Simulation summary

We ran r²SCAN on Nb₂Ru₄TaTi (Amm2) and found that its density of states within about 0.2 eV of the Fermi energy is 0.891 states/eV per atom.